crystal, case, method, remark, result
substitutional chlorine impurity (Cl_O) in amorphous In-Ga-Zn-O of composition In:Ga:Zn = 1:2:1, mean of the values at the individual sites, r2SCAN, a learned potential made the glass; not checked against measurements; a lower hop is often missed; one hop doesn't show how mobile it is, "minimum single-hop activation energy for Cl migration, q = +1 2.10 eV"
otherwise hydrogen-covered silicon (110) surface, "reaction C2H4(g) → C2H4* (addition to dangling bonds; one C atom bonds to each site) at two top atoms that face each other across a trough (bare Si and bare Si), slab model with a 1.25 nm² lateral cell", RPBE//r2SCAN+rVV10, r2SCAN+rVV10 missed its lab check on barriers; the saddle may be that of another motion, activation energy from the adsorbed state 0.46 eV; E_TS − E(separated reactants) 0.38 eV; energy barrier of the reverse step 2.61 eV
"O-adsorbed GaAs(110) (θ = 26.6 O/nm², initially adsorbate-free surface)", "periodic surface cell, 1.35 nm² in area", r2SCAN+rVV10, "a rebuilt layer, which a real surface needn't reach; this method missed its lab check on level shifts", ΔE_vac vs. the unmodified surface (referenced to the potential deep in the slab) -0.06 eV
WSi2, "step along [3-31] on the (110) surface, C11b structure, unreconstructed, one layer high, from the vicinal (5 4 -3) surface with terraces 10.2 Å wide", LDA on rescaled PBEsol geometries, "rough, as it depends on the slab's thickness; such dipoles came out smaller than the few measured ones", dipole moment per step-edge period μ_step (positive for a work function decrease) 0.023 D
amorphous In-Zn oxide (In:Zn = 1:3), "O atom (bonded to 3 In and 1 Zn at 2.04 to 2.25 Å), defect-free, quenched sample 6", r2SCAN, such values missed their lab check; a learned potential made the glass, oxygen-17 quadrupolar coupling C_Q 2.26 MHz; asymmetry η_Q of the quadrupole coupling tensor 0.65
reaction Mo(CH2CHCH2)Cp(CO)2* → Mo(CH2CHCH)Cp(CO)2* + H* on Mo(110) precovered with 9.1 NH per nm², slab area 1.75 × 10⁻¹⁴ cm² per cell, r2SCAN+rVV10//rev-vdW-DF2, "the same calculation in rev-vdW-DF2 missed its lab check on clean surfaces' barriers; the layer has a lower arrangement that the search missed; the layer rearranges into a higher form than its reference, and a lower one may exist", forward activation barrier from the adsorbed reactant 1.04 eV; transition-state energy relative to the gas-phase reactant -2.55 eV
HCOOH* → HCO* + OH* on ruthenium(0001) with a preadsorbed chd layer of 1.3 molecules per nm², "1.59 nm² cell, chd: 1,3-cyclohexadiene", rev-vdW-DF2, this method missed its lab check on clean surfaces' barriers; an adsorbed state may be short-lived; the search may have missed a lower arrangement of the layer, "E_a,rev (from separately adsorbed products) 0.73 eV"
reaction Pt(CH3)3(Cp)* → Pt(CH3)2(Cp)* + CH3* on Si-terminated PtSi(011) (axes b < a < c) precovered with 5.7 I per nm², slab area 1.58 × 10⁻¹⁴ cm² per cell, harmonic transition-state theory on r2SCAN+rVV10//rev-vdW-DF2, "the same calculation in rev-vdW-DF2 missed its lab check on clean surfaces' barriers; the surface itself rearranges; may be too fast, as any rise to the separated fragments isn't counted", "log10 of the forward rate constant in s⁻¹ at 200 °C 0.0; log10 of the forward rate constant in s⁻¹ at 300 °C 2.2; log10 of the forward rate constant in s⁻¹ at 400 °C 3.7; common logarithm of the reaction probability per surface collision from the gas phase at 300 °C, layer blocking not included -11.7"